{"compound": "dmap adsorbed on Ni/Si-terminated NiSi(010) (axes b < a < c)", "system": "dmap: 1-dimethylamino-2-propoxide", "method": "rev-vdW-DF2", "shortest bond from adsorbate O to surface Si [Å]": 1.69, "shortest bond from adsorbate N to surface Si [Å]": 2.14, "C-C bond length within the adsorbate [Å]": 1.53, "C-O bond length within the adsorbate [Å]": 1.43, "longest C-N bond length within the adsorbate [Å]": 1.50}